r2SCAN meta-GGA predicts that a self-trapped hole in Ba3Al2F12 (space group Pnnm) has a trapping energy E_trap of 2.08 eV, an E_t − E_v of 4.84 eV and a structural distortion energy ΔE_dist of 2.76 eV.
r2SCAN meta-GGA gives the (001) surface of Pd3Te2 (space group Cmcm) (ending in half a plane of Te over Pd) a WF of 4.71 eV.